Calculated properties

MoReS2Te2 in Pm was studied in PBE+D3(BJ), where its shortest Re nearest-neighbour distance equals 2.340 Å and its first-shell Re bond distance (max.) equals 2.856 Å. Within LDA, ReMoO6 in P4/mmm (-2% biaxial strain in the (001) plane) (remark: doubtful) is found to have a shortest Re nearest-neighbour distance of 1.816 Å. Within rev-vdW-DF2, PtReS4 in P2/m is found to have a shortest Re nearest-neighbour distance of 2.384 Å and a first-shell Re bond distance (max.) of 2.403 Å. Within PBE+D3(BJ), ReMoTe₄ in Cm, monoclinic is found to have a shortest Re nearest-neighbour distance of 2.650 Å and a first-shell Re bond distance (max.) of 3.391 Å.